Calculated properties

[DFT (r2SCAN)] tetragonal AgAl4Ba2Pd3 [#115]: E_form = -0.56 eV per atom
[DFT (PBEsol)] tetragonal NbRu3 [#139], -3.6% uniaxial strain along [001]: density of states N(E) averaged over approximately EF ± 0.2 eV = 1.078 states/eV per atom, average Fermi velocity = 4.394 10⁵ m/s, strain energy per atom = 15.35 meV atom⁻¹, stress along the uniaxial loading direction (positive for tension) = -9.132 GPa